Calculated properties

YCu (1 1 0) in Pm-3m, slab thickness = 7.3 Å / DFT-r2SCAN / work function Φ 3.2 eV
Cu (1 1 0), slab thickness = 3.8 Å / DFT-PBEsol / work function Φ 4.5 eV [experiment: work function = 4.7 eV (fcc, (110) face)]
Os (10-10) in P6_3/mmc, slab thickness = 9.4 Å / DFT-r2SCAN / work function Φ 5.1 eV [experiment: work function = 5.34 eV (single crystal, (10-10) face)]
NbWS4 in Pmma, 2D sheet, 2-layer slab / rev-vdW-DF2 / work function Φ 6.2 eV